Calculated properties

HF-mediated Ga–O bond scission in the Ga2O3 model cluster Ga(OH)2(H2O)-OGa(OH)2(H2O) in water, explicit solvation by 3 further H2O, 1 mol dm⁻³ etchant, mechanism in which the metal first coordinates the new ligand
functional: ωB97M-V/SMD//B3LYP-D4
remark: this method missed its lab check; includes the metal's uptake of water; the metal may hold too few waters; forms with a further bridge, which can be much lower, were left out
ΔG of the reactant complex vs. separated reactants (25 °C): -5.2 kJ/mol
ΔG‡(TS1) vs. separated reactants (Ga–F formation, 25 °C): 23.8 kJ/mol
G(intermediate) − G(separated reactants) at 25 °C (bond intact, new non-aqua ligand on the metal): -23.9 kJ/mol
ΔG of TS2 vs. separated reactants (Ga–O cleavage, 25 °C): 7.0 kJ/mol
Gibbs free energy change from the separated reactants to the product complex at 25 °C: -11.9 kJ/mol

the aqueous cleavage of the Si-H bond of Si(OSiH3)(SiH3)2-H (a cluster model of silicon's native oxide) by OH⁻, 3 further explicit waters, etchant at 1 mol/L, associative path
functional: LC-ωPBE-D3(BJ)/SMD//B3LYP-D4
remark: this method missed its lab check
ΔG of the reactant complex vs. separated reactants (25 °C): 37.9 kJ/mol
G(adduct intermediate) − G(separated reactants) at 25 °C: 15.0 kJ/mol
Gibbs free energy of TS2 (Si–H cleavage and 2 H transfers) relative to the separated reactants at 25 °C: 44.3 kJ/mol
Gibbs free energy change from the separated reactants to the product complex at 25 °C: -85.3 kJ/mol

rupture of the Si–N linkage of SiF3–N(SiH3)2 (a molecular model of silicon nitride) by H3PO4 and H3O⁺ acting together in water, 3 additional explicit water molecules, 1 M preassociated etchant, associative pathway
functional: r²SCAN-D4/SMD//B3LYP-D4
remark: this method missed its lab check
ΔG of the reactant complex vs. separated reactants (25 °C): 27.5 kJ/mol
ΔG‡(TS1) vs. separated reactants (Si–O formation, 25 °C): 33.1 kJ/mol
G_rel of the 1st intermediate (adduct, T = 25 °C, referenced to separated reactants): 21.1 kJ/mol
G(TS2) − G(separated reactants) for H transfer at 25 °C: 28.4 kJ/mol
relative Gibbs energy of the adduct INT2 (25 °C, separated reactants as zero): 11.7 kJ/mol
Gibbs free energy of TS3 (Si-N bond cleavage) relative to the separated reactants at 25 °C: 24.2 kJ/mol

aqueous Si–H oxidation of SiH3-H with HO2⁻ as the oxidizing agent, explicit solvation by 3 extra waters, 1 molar etchant, oxidation in more than one elementary step
functional: r²SCAN-D4/SMD//B3LYP-D4
remark: this method missed its lab check
ΔG of the reactant complex vs. separated reactants (25 °C): 15.7 kJ/mol
ΔG‡(TS1) vs. separated reactants (Si–O formation, 25 °C): 32.8 kJ/mol
G(adduct intermediate) − G(separated reactants) at 25 °C: 19.1 kJ/mol
Gibbs free energy of TS2 (H–O formation, Si–H and O–O cleavage, H transfer) relative to the separated reactants at 25 °C: 36.9 kJ/mol
Gibbs free energy change from the separated reactants to the product complex at 25 °C: -419.8 kJ/mol

aqueous-phase Si–F bond scission in Si(OH)3-F by water (aided by H3PO4), plus 3 explicit H2O, etchant conc. 1 M, proceeding associatively
functional: LC-ωPBE-D3(BJ)/SMD//B3LYP-D4
remark: this method missed its lab check
ΔG of the reactant complex vs. separated reactants (25 °C): 14.8 kJ/mol
ΔG‡(TS1) vs. separated reactants (Si–O formation, 25 °C): 56.0 kJ/mol
G_rel of the 1st intermediate (adduct, T = 25 °C, referenced to separated reactants): 45.5 kJ/mol
relative Gibbs energy of the adduct INT2 (25 °C, separated reactants as zero): 55.2 kJ/mol
Gibbs energy of the third activated complex (breaking of the Si-F bond and transfer of H) minus that of the separated reactants at 25 °C: 74.0 kJ/mol
Gibbs free energy change from the separated reactants to the product complex at 25 °C: 40.5 kJ/mol

Si–Si bond cleavage by water in the Si cluster model SiH2(OH)-SiH2SiH3 in the aqueous phase, 3 additional explicit water molecules, pure water, direct pathway without an adduct
functional: LC-ωPBE-D3(BJ)/SMD//B3LYP-D4
remark: this method missed its lab check
ΔG of the reactant complex vs. separated reactants (25 °C): 14.1 kJ/mol
relative Gibbs free energy of transition state 1 at 25 °C (Si–O bond making, Si–Si bond breaking and H transfer, separated reactants = 0): 109.4 kJ/mol
Gibbs energy with respect to the infinitely separated reactants of the intermediate with the bond cleaved and a new group attached to the centre at 25 °C: 83.0 kJ/mol
Gibbs free energy of TS2 (2 H transfers) relative to the separated reactants at 25 °C: 86.3 kJ/mol
Gibbs free energy change from the separated reactants to the product complex at 25 °C: -74.0 kJ/mol

aqueous cleavage of the Si-O bond of SiF2-O in the ring SiF2O(SiH2O)2 (a cluster model of strained SiO2) by acid hydrolysis with H3O⁺, plus 3 explicit H2O, etchant conc. 1 M, proceeding associatively
functional: PBE0-D3(BJ)/SMD//B3LYP-D4
remark: this method missed its lab check; probably too high, as the hydronium must stay beside the bond
ΔG of the reactant complex vs. separated reactants (25 °C): 34.3 kJ/mol
G_rel of the 1st intermediate (adduct, T = 25 °C, referenced to separated reactants): 70.3 kJ/mol
Gibbs free energy of TS2 (2 H transfers) relative to the separated reactants at 25 °C: 76.4 kJ/mol
relative Gibbs energy of the adduct INT2 (25 °C, separated reactants as zero): 65.0 kJ/mol
Gibbs free energy change from the separated reactants to the product complex at 25 °C: 26.0 kJ/mol

splitting of SiF3–CH3 (a cluster mimicking low-k organosilica) at the Si–C bond by HF under aqueous conditions, plus 3 explicit H2O, etchant conc. 1 M, proceeding associatively
functional: PBE0-D3(BJ)/SMD//B3LYP-D4
remark: this method missed its lab check
ΔG of the reactant complex vs. separated reactants (25 °C): 32.3 kJ/mol
relative Gibbs free energy of TS1 (Si-F bond forming and 2 H transfers, 25 °C, separated reactants set to zero): 47.1 kJ/mol
G(adduct intermediate) − G(separated reactants) at 25 °C: 30.4 kJ/mol
Gibbs energy of the second transition state relative to the separated reactants (Si-O forms, Si-C breaks and 2 H transfers, 25 °C): 139.0 kJ/mol
Gibbs free energy change from the separated reactants to the product complex at 25 °C: -58.8 kJ/mol

scission of the Si-N bond of Si(NH2)2F-NHSiH3 (a Si3N4 model cluster) by OH⁻ in aqueous solution, plus 2 explicit H2O, etchant conc. 1 M, proceeding associatively
functional: ωB97M-V/SMD//B3LYP-D4
remark: this method missed its lab check
ΔG of the reactant complex vs. separated reactants (25 °C): 27.5 kJ/mol
free energy of TS1 (Si–O formation with H transfer) relative to the isolated reactants at 25 °C: 49.4 kJ/mol
G_rel of the 1st intermediate (adduct, T = 25 °C, referenced to separated reactants): -13.4 kJ/mol
G(TS2) − G(separated reactants) for H transfer at 25 °C: 23.3 kJ/mol
relative Gibbs energy of the adduct INT2 (25 °C, separated reactants as zero): 19.1 kJ/mol
Gibbs energy of the third activated complex (breaking of the Si-N bond and transfer of H) minus that of the separated reactants at 25 °C: 22.2 kJ/mol

hydrolytic Si–N scission by the acid H3O⁺(aq) in a Si(NHSiH3)2(OH)-NHSiH3 cluster representing silicon nitride, plus 3 explicit H2O, etchant conc. 1 M, proceeding associatively
functional: PBE0-D3(BJ)/SMD//B3LYP-D4
remark: this method missed its lab check
ΔG of the reactant complex vs. separated reactants (25 °C): 16.5 kJ/mol
ΔG‡(TS1) vs. separated reactants (Si–O formation, 25 °C): 54.7 kJ/mol
G(adduct intermediate) − G(separated reactants) at 25 °C: 40.3 kJ/mol
ΔG of TS2 vs. separated reactants (Si–N cleavage, 25 °C): 43.2 kJ/mol
Gibbs free energy change from the separated reactants to the product complex at 25 °C: -29.1 kJ/mol

aqueous-phase Ge–H bond breaking by F⁻ attack on a Ge(GeH3)(OH)2–H cluster representing germanium, plus 3 explicit H2O, etchant conc. 1 M, proceeding associatively
functional: ωB97M-V/SMD//B3LYP-D4
remark: this method missed its lab check
ΔG of the reactant complex vs. separated reactants (25 °C): 29.4 kJ/mol
ΔG‡(TS1) vs. separated reactants (Ge–F formation, 25 °C): 49.2 kJ/mol
G_rel of the 1st intermediate (adduct, T = 25 °C, referenced to separated reactants): 42.3 kJ/mol
ΔG of TS2 vs. separated reactants (Ge–H cleavage, 25 °C): 133.5 kJ/mol
relative free energy of the bond-cleaved second intermediate bearing a new group on its center (25 °C, sum of isolated reactants set to zero): 133.1 kJ/mol
ΔG(TS3, 2 H transfers) vs. separated reactants at 25 °C: 146.3 kJ/mol

Si-H bond oxidation by aqueous peracetic acid (Si cluster model Si(SiH3)3-H), oxidation by a one-step mechanism, 1 mol dm⁻³ etchant, 3 explicit water molecules added
functional: ωB97M-V/SMD//B3LYP-D4
remark: this method missed its lab check
ΔG of the reactant complex vs. separated reactants (25 °C): 22.9 kJ/mol
Gibbs free energy change from the separated reactants to the product complex at 25 °C: -381.1 kJ/mol